Relaxed structures from a DFT study of Mg on Si's site at the perfect screw dislocation in SiC (F-43m)

They can include metastable forms and reference structures, such as a clean host or a free molecule. Learned potentials proposed many of the starting structures, and made any amorphous part.

The defect in the dipole's cell (C288MgSi287, net moment 2 μB), relaxed in r2SCAN:
576
Lattice="16.3671 -15.1168 1.5399 15.8743 15.1168 -1.5401 0 0 12.3218" pbc="T T T"
Si 23.153 7.871 -0.751
C 10.643 7.187 -0.556
C 21.36 7.277 -0.595
Si 10.643 5.303 -0.512
Si 12.423 7.83 -0.456
Si 19.55 10.426 -0.461
C 14.235 4.708 -0.381
C 19.579 4.769 -0.447
Si 16.009 5.359 -0.38
C 16 7.246 -0.409
Si 17.778 7.893 -0.441
C 12.421 9.715 -0.424
C 17.77 9.781 -0.397
Si 14.193 10.366 -0.359
Si 14.261 2.822 -0.275
C 14.176 12.252 -0.248
Si 15.937 12.911 -0.22
C 10.921 -0.394 0.046
Si 31.343 0.307 0.019
C 15.881 14.797 -0.027
Si 4.423 0.369 0.068
Si 10.875 -2.282 0.293
C 4.374 2.248 0.298
Si 27.689 2.783 0.323
C 25.907 2.121 0.409
C 9.126 -2.991 0.521
Si 6.147 2.867 0.505
Si 9.094 -4.819 0.599
Mg 21.609 -2.114 0.62
C 6.144 4.752 0.587
C 23.407 -5.352 0.691
Si 24.064 5.346 0.689
C 24.065 7.232 0.735
C 7.284 -5.362 0.839
Si 7.94 5.334 0.823
C 7.946 7.22 0.786
Si 25.191 -4.744 0.929
C 22.261 4.784 0.913
Si 9.738 7.825 0.942
C 25.185 -2.82 1.015
Si 22.261 2.924 0.986
Si 20.462 7.907 0.984
C 20.459 9.798 1.033
Si 5.421 -2.136 1.143
C 8.27 -0.463 1.12
C 9.804 2.142 1.076
C 11.552 4.682 1.072
Si 13.33 5.327 1.135
Si 18.682 5.386 1.104
C 13.322 7.214 1.101
C 18.679 7.273 1.082
Si 15.099 7.862 1.133
Si 11.519 10.344 1.104
C 3.65 -2.799 1.201
Si 26.965 -2.25 1.227
C 20.491 2.266 1.194
Si 11.575 2.794 1.179
C 16.907 4.739 1.169
C 15.09 9.748 1.172
Si 16.864 10.399 1.17
C 15.163 2.195 1.302
Si 16.928 2.852 1.273
C 16.837 12.285 1.285
Si 20.459 0.357 1.433
C 26.856 -0.372 1.462
C 18.734 -0.287 1.521
Si 1.753 0.34 1.549
Si 9.946 0.264 1.46
Si 15.221 0.308 1.504
Si 28.658 0.282 1.548
C 13.47 -0.351 1.553
C 5.317 -0.257 1.576
C 15.411 -12.922 1.748
Si 13.515 -2.236 1.744
Si 17.177 -12.266 1.771
C 11.752 -2.889 1.849
C 17.063 -2.833 1.768
Si 18.838 -2.177 1.767
C 28.603 2.163 1.809
Si 3.475 2.875 1.841
C 17.155 -10.379 1.878
Si 13.576 -9.794 1.914
Si 18.932 -9.733 1.942
Si 15.345 -7.258 1.918
C 15.332 -5.371 1.881
Si 17.11 -4.721 1.88
C 11.793 -10.441 1.978
C 13.566 -7.906 1.953
C 18.928 -7.846 1.968
C 20.718 -5.314 2.019
Si 11.763 -4.773 1.956
Si 8.18 -2.25 2.008
Si 9.985 -7.286 2.119
Si 20.712 -7.204 2.067
C 9.984 -5.408 2.119
Si 6.997 0.443 2.106
C 7.053 2.307 2.098
Si 24.982 2.799 2.092
Si 22.537 -4.729 2.211
C 24.979 4.692 2.157
C 22.664 -2.914 2.275
Si 23.156 7.878 2.329
Si 6.376 -4.696 2.442
C 8.86 4.692 2.437
C 26.109 -5.411 2.487
C 6.384 -2.795 2.538
Si 23.126 0.419 2.469
C 23.176 2.291 2.479
Si 8.86 2.801 2.497
Si 21.363 5.392 2.495
C 10.638 7.202 2.527
C 21.362 7.276 2.489
C 19.583 4.76 2.633
Si 10.645 5.313 2.569
Si 12.42 7.836 2.625
Si 17.776 7.89 2.639
Si 19.548 10.42 2.619
Si 24.349 -2.293 2.652
Si 19.591 2.874 2.745
C 14.23 4.704 2.7
Si 16.006 5.356 2.701
C 15.998 7.242 2.671
C 12.413 9.723 2.658
C 17.768 9.777 2.682
Si 14.188 10.37 2.722
C 27.882 -2.888 2.751
Si 2.728 -2.175 2.807
Si 29.643 -2.235 2.849
C 12.479 2.16 2.781
C 17.827 2.227 2.833
Si 14.253 2.815 2.806
C 14.166 12.258 2.835
Si 15.931 12.913 2.863
C 21.442 -0.295 2.972
C 29.596 -0.349 3.037
Si 12.531 0.278 3.042
Si 17.865 0.339 3.033
C 10.729 -0.377 3.131
C 2.63 -0.292 3.057
C 16.12 -0.319 3.073
Si 26.072 0.261 3.137
Si 31.348 0.309 3.081
Si 4.365 0.359 3.141
C 15.868 14.799 3.058
C 18.076 -12.891 3.289
Si 14.503 -12.3 3.321
C 14.413 -2.866 3.302
Si 16.174 -2.205 3.272
C 14.478 -10.411 3.43
Si 16.256 -9.76 3.426
C 18.018 -5.337 3.447
Si 14.437 -4.751 3.413
C 19.788 -2.804 3.381
Si 10.832 -2.253 3.373
C 4.371 2.249 3.379
Si 27.698 2.795 3.414
C 19.828 -10.359 3.489
C 16.246 -7.873 3.459
Si 12.669 -7.285 3.511
Si 18.027 -7.225 3.489
C 12.664 -5.401 3.481
Si 19.805 -4.695 3.509
Si 21.589 -2.185 3.498
C 24.402 -0.477 3.475
C 25.927 2.142 3.515
Si 10.894 -9.809 3.565
Si 21.608 -9.729 3.631
C 10.889 -7.927 3.613
C 21.61 -7.851 3.644
C 9.043 -2.821 3.597
Si 6.136 2.921 3.596
Si 9.064 -4.744 3.676
C 6.14 4.78 3.675
Si 23.41 -7.273 3.826
C 23.427 -5.413 3.802
Si 24.059 5.337 3.768
C 24.062 7.227 3.812
C 7.279 -5.346 3.92
Si 7.945 5.334 3.911
C 7.951 7.212 3.88
Si 25.227 -4.835 4.021
C 22.264 4.749 3.998
Si 9.741 7.819 4.046
C 25.29 -3.006 4.122
Si 22.271 2.859 4.073
Si 20.458 7.905 4.064
C 20.452 9.79 4.114
Si 5.422 -2.158 4.221
C 9.784 2.114 4.179
C 11.546 4.672 4.152
C 16.906 4.737 4.248
Si 13.327 5.322 4.215
Si 18.681 5.382 4.184
C 13.32 7.211 4.18
C 18.676 7.268 4.16
Si 15.098 7.861 4.212
Si 11.521 10.336 4.201
Si 16.865 10.4 4.249
C 3.649 -2.81 4.279
Si 27.015 -2.286 4.32
C 20.498 2.235 4.274
Si 11.564 2.779 4.266
C 15.09 9.749 4.251
C 15.16 2.195 4.378
Si 16.925 2.851 4.352
C 16.84 12.288 4.363
Si 20.545 0.349 4.495
C 13.467 -0.354 4.601
C 27.05 -0.394 4.551
C 5.258 -0.292 4.633
C 18.779 -0.29 4.595
Si 1.75 0.341 4.64
Si 15.215 0.307 4.566
Si 28.742 0.279 4.633
Si 6.978 0.416 4.622
Si 9.899 0.239 4.718
C 15.412 -12.922 4.825
Si 17.178 -12.266 4.85
C 17.088 -2.83 4.844
Si 13.509 -2.24 4.813
C 11.746 -2.896 4.906
Si 18.859 -2.174 4.853
C 28.622 2.164 4.889
Si 3.474 2.876 4.925
C 17.155 -10.38 4.958
Si 13.578 -9.789 4.997
Si 18.931 -9.735 5.021
C 13.569 -7.902 5.036
C 18.925 -7.849 5.048
Si 15.348 -7.255 5
C 15.337 -5.368 4.963
Si 11.76 -4.778 5.024
Si 17.115 -4.718 4.96
C 11.799 -10.433 5.064
Si 20.709 -7.216 5.147
C 20.705 -5.33 5.1
Si 9.982 -7.291 5.181
C 9.98 -5.411 5.168
Si 22.5 -4.727 5.248
C 22.503 -2.838 5.179
C 24.39 -0.477 5.154
C 7.043 2.237 5.157
Si 24.962 2.796 5.175
C 24.97 4.692 5.239
Si 8.172 -2.302 5.264
Si 23.152 7.869 5.409
Si 6.366 -4.71 5.53
Si 24.308 -2.308 5.517
C 8.852 4.681 5.519
C 26.113 -5.421 5.608
C 6.365 -2.823 5.639
C 8.261 -0.473 5.606
C 23.164 2.238 5.586
Si 8.84 2.791 5.578
Si 21.359 5.393 5.564
C 10.645 7.182 5.61
C 21.359 7.273 5.564
C 19.58 4.756 5.71
Si 10.644 5.3 5.652
Si 12.424 7.828 5.708
Si 17.777 7.894 5.718
C 12.422 9.713 5.742
Si 19.55 10.426 5.699
Si 19.593 2.869 5.81
C 14.233 4.709 5.779
Si 16.007 5.359 5.78
C 15.999 7.246 5.751
C 17.769 9.781 5.762
Si 14.194 10.365 5.804
C 27.884 -2.897 5.864
Si 2.733 -2.169 5.886
Si 29.641 -2.239 5.947
C 12.496 2.163 5.862
C 17.824 2.225 5.908
Si 14.259 2.822 5.885
C 14.176 12.251 5.918
Si 15.937 12.911 5.943
Si 26.025 0.24 6.036
C 2.66 -0.285 6.141
C 16.108 -0.319 6.145
C 21.379 -0.294 6.101
Si 12.612 0.278 6.119
Si 17.866 0.338 6.097
Si 23.099 0.415 6.123
C 15.881 14.797 6.135
C 10.919 -0.394 6.206
C 29.596 -0.353 6.151
Si 31.344 0.308 6.181
Si 4.422 0.369 6.229
Si 16.174 -2.205 6.343
C 18.075 -12.89 6.371
Si 14.511 -12.294 6.403
C 14.407 -2.861 6.377
C 14.483 -10.409 6.511
Si 16.258 -9.759 6.507
C 16.247 -7.873 6.54
C 18.016 -5.34 6.529
Si 14.433 -4.748 6.492
C 19.768 -2.81 6.469
Si 10.872 -2.282 6.453
C 4.374 2.249 6.459
Si 27.688 2.782 6.484
C 19.829 -10.356 6.571
Si 10.887 -9.805 6.646
Si 12.665 -7.281 6.591
Si 18.026 -7.226 6.57
C 12.656 -5.394 6.562
Si 19.797 -4.697 6.592
Si 21.541 -2.16 6.557
C 25.907 2.118 6.573
Si 21.608 -9.72 6.722
C 10.88 -7.914 6.694
C 21.61 -7.839 6.729
C 9.124 -2.993 6.681
Si 6.147 2.867 6.666
C 6.144 4.753 6.748
Si 9.093 -4.82 6.759
Si 24.062 5.346 6.85
Si 23.406 -7.246 6.897
C 23.407 -5.354 6.859
C 7.946 7.223 6.949
C 24.064 7.232 6.896
C 7.283 -5.364 6.999
Si 7.939 5.334 6.986
Si 25.19 -4.749 7.095
Si 22.256 2.925 7.144
C 22.259 4.785 7.073
Si 9.739 7.824 7.105
Si 20.462 7.908 7.142
C 25.171 -2.824 7.181
C 9.805 2.14 7.239
C 11.553 4.681 7.234
C 18.678 7.274 7.238
C 20.459 9.798 7.192
Si 5.421 -2.136 7.304
C 8.269 -0.464 7.28
Si 11.575 2.793 7.34
C 16.906 4.739 7.326
Si 13.331 5.326 7.297
Si 18.681 5.389 7.258
C 13.324 7.212 7.263
Si 15.1 7.861 7.294
C 15.091 9.747 7.334
Si 11.518 10.341 7.268
Si 16.865 10.398 7.331
C 3.649 -2.799 7.361
Si 26.957 -2.253 7.391
C 20.488 2.255 7.354
Si 16.925 2.851 7.429
C 16.839 12.284 7.446
C 15.159 2.195 7.459
C 26.854 -0.375 7.624
Si 9.946 0.264 7.622
Si 20.478 0.364 7.586
C 13.467 -0.351 7.711
C 5.317 -0.256 7.737
C 18.743 -0.29 7.678
Si 1.753 0.34 7.711
Si 15.218 0.308 7.661
Si 28.657 0.28 7.709
C 15.412 -12.921 7.909
Si 17.178 -12.265 7.932
C 17.075 -2.832 7.92
Si 13.511 -2.236 7.901
Si 18.841 -2.174 7.936
C 17.155 -10.379 8.039
C 15.334 -5.37 8.041
Si 17.109 -4.718 8.04
C 11.749 -2.89 8.008
C 28.603 2.162 7.969
Si 3.475 2.876 8.002
C 11.793 -10.442 8.14
Si 13.575 -9.794 8.075
Si 18.931 -9.732 8.102
C 13.566 -7.906 8.114
C 18.926 -7.845 8.129
Si 15.346 -7.257 8.079
Si 11.762 -4.774 8.115
Si 20.71 -7.207 8.23
C 20.706 -5.316 8.183
C 22.503 -2.789 8.236
Si 8.179 -2.251 8.168
Si 9.984 -7.287 8.279
C 9.983 -5.408 8.279
Si 22.497 -4.695 8.328
Si 6.998 0.443 8.267
C 7.053 2.307 8.259
Si 24.981 2.806 8.251
C 24.98 4.697 8.318
Si 23.156 7.881 8.489
Si 6.376 -4.696 8.602
Si 23.113 0.447 8.637
C 23.173 2.311 8.643
C 8.86 4.693 8.598
C 21.362 7.281 8.649
C 26.107 -5.412 8.651
C 6.384 -2.794 8.698
Si 8.86 2.801 8.659
Si 10.646 5.313 8.731
Si 21.361 5.4 8.652
C 10.639 7.203 8.687
Si 24.294 -2.252 8.763
C 19.577 4.777 8.787
C 16 7.242 8.832
Si 12.422 7.835 8.786
Si 17.777 7.891 8.799
C 12.415 9.722 8.818
C 17.769 9.777 8.843
Si 19.549 10.42 8.779
C 27.872 -2.89 8.915
C 12.48 2.159 8.942
Si 19.583 2.899 8.881
C 14.231 4.703 8.861
Si 16.007 5.355 8.861
Si 14.19 10.369 8.883
Si 2.729 -2.175 8.968
Si 29.64 -2.236 9.013
C 17.823 2.232 8.986
Si 14.253 2.815 8.966
C 14.166 12.257 8.995
Si 15.932 12.913 9.024
C 29.594 -0.35 9.199
C 2.631 -0.292 9.218
C 16.114 -0.318 9.225
C 21.425 -0.243 9.152
Si 12.531 0.278 9.203
Si 17.857 0.343 9.182
Si 31.347 0.308 9.243
C 15.868 14.798 9.219
C 10.729 -0.377 9.292
Si 26.068 0.266 9.291
Si 4.365 0.36 9.302
Si 16.165 -2.206 9.419
C 18.077 -12.89 9.45
Si 14.503 -12.3 9.482
C 14.406 -2.866 9.454
C 19.758 -2.794 9.54
Si 10.832 -2.253 9.534
C 4.372 2.25 9.54
C 14.478 -10.412 9.591
C 19.828 -10.358 9.65
Si 16.255 -9.761 9.587
C 16.245 -7.873 9.62
C 12.663 -5.401 9.641
C 18.014 -5.335 9.609
Si 14.435 -4.751 9.571
Si 21.521 -2.119 9.624
C 24.388 -0.461 9.63
Si 27.699 2.797 9.572
Si 10.894 -9.807 9.725
Si 12.669 -7.285 9.671
Si 18.025 -7.224 9.652
Si 19.794 -4.686 9.673
C 25.927 2.147 9.672
Si 21.608 -9.728 9.792
C 10.889 -7.925 9.774
C 21.608 -7.847 9.804
Si 9.064 -4.743 9.837
C 9.044 -2.82 9.758
Si 6.137 2.923 9.757
C 6.14 4.782 9.835
C 23.405 -5.368 9.929
Si 24.06 5.345 9.928
Si 23.4 -7.255 9.973
C 7.947 7.227 10.029
C 24.063 7.232 9.972
C 7.279 -5.344 10.081
Si 7.943 5.342 10.067
Si 25.214 -4.823 10.172
Si 22.266 2.884 10.227
C 22.264 4.766 10.158
Si 9.739 7.826 10.2
Si 20.459 7.908 10.225
C 25.241 -2.992 10.251
C 9.785 2.115 10.34
C 11.547 4.673 10.313
Si 18.68 5.389 10.342
C 13.321 7.211 10.341
C 18.676 7.272 10.322
C 20.453 9.792 10.276
C 3.65 -2.809 10.44
Si 5.423 -2.158 10.382
C 20.477 2.298 10.413
Si 11.566 2.779 10.427
C 16.907 4.739 10.409
Si 13.329 5.322 10.377
Si 15.1 7.86 10.373
C 15.091 9.748 10.411
Si 11.519 10.339 10.357
Si 16.867 10.4 10.41
Si 27 -2.277 10.474
C 15.161 2.195 10.539
Si 16.926 2.853 10.509
C 16.841 12.287 10.523
Si 20.501 0.435 10.619
C 27.042 -0.39 10.709
C 18.759 -0.277 10.743
Si 15.215 0.307 10.725
C 13.467 -0.354 10.761
C 5.259 -0.291 10.794
Si 1.75 0.34 10.801
Si 28.739 0.279 10.792
Si 6.979 0.416 10.783
Si 9.9 0.239 10.879
C 15.411 -12.922 10.986
Si 17.177 -12.267 11.01
C 17.056 -2.826 10.988
Si 13.509 -2.24 10.971
Si 18.827 -2.168 11.011
C 28.62 2.163 11.049
C 17.155 -10.381 11.118
C 15.332 -5.369 11.123
Si 17.107 -4.714 11.121
C 11.746 -2.896 11.067
Si 3.475 2.876 11.085
C 11.799 -10.432 11.224
Si 13.578 -9.789 11.158
Si 18.931 -9.736 11.182
C 13.568 -7.903 11.196
C 18.923 -7.85 11.209
Si 15.346 -7.255 11.161
Si 11.761 -4.778 11.184
C 22.542 -2.835 11.161
Si 9.983 -7.288 11.341
Si 20.706 -7.217 11.309
C 9.981 -5.409 11.329
C 20.697 -5.331 11.257
C 24.387 -0.463 11.298
C 7.043 2.238 11.317
Si 24.97 2.807 11.328
Si 22.478 -4.714 11.406
Si 8.173 -2.301 11.426
C 24.973 4.699 11.399
Si 6.367 -4.709 11.692
Si 24.3 -2.284 11.69
C 23.172 2.264 11.737
Si 8.84 2.794 11.737
C 8.851 4.686 11.675
Si 21.36 5.399 11.727
C 26.107 -5.411 11.757
C 6.366 -2.822 11.801
C 8.263 -0.472 11.767
C 27.877 -2.894 12.014
Si 2.734 -2.169 12.047
C 12.498 2.163 12.023
Si 19.587 2.888 11.969
Si 29.639 -2.238 12.103
C 17.824 2.231 12.071
C 21.333 -0.064 12.185
Si 26.027 0.248 12.199
C 29.594 -0.352 12.31
C 2.661 -0.286 12.302
C 16.106 -0.317 12.307
Si 12.615 0.278 12.281
Si 17.86 0.344 12.253
Si 23.103 0.439 12.259
C 18.074 -12.89 12.532
C 14.403 -2.861 12.54
Si 16.168 -2.205 12.502
Si 14.51 -12.295 12.563
C 19.616 -2.841 12.58
C 14.482 -10.41 12.672
C 19.829 -10.356 12.732
Si 16.256 -9.762 12.668
C 16.244 -7.877 12.701
Si 18.023 -7.232 12.732
C 12.656 -5.394 12.723
C 18.006 -5.35 12.689
Si 14.432 -4.748 12.653
Si 19.792 -4.687 12.746
Si 10.89 -9.801 12.806
Si 12.666 -7.28 12.752
Si 21.608 -9.72 12.883
C 10.881 -7.911 12.855
C 21.611 -7.839 12.888
Si 23.406 -7.242 13.053
